Calculated properties

Crystal & Case & Functional & Remark & Density of states within about 0.4 eV of the Fermi level [states/eV per atom] \\
\hline
fluorite-type purple plague & substitutional lithium on the aluminum site (LiAl), 1 in every 32 substituted & r2SCAN & doubtful & 0.334 \\